[PBE] Si5GeN8 (space group Pm), +2% biaxial strain in the (001) plane: computed Eg^dir = 3.869 eV
[PBE] zinc-blende indium antimonide (space group F-43m, cubic): mass density = 5.376 g/cm³, mean nearest-neighbor separation = 2.874 Å, unit cell dimension a = 6.637 Å, mean distance d_avg of the 4 nearest atoms from the In site = 2.874 Å [expt.: density = 5.77 g/cm³ (300 K), a = 6.48 Å (300 K)]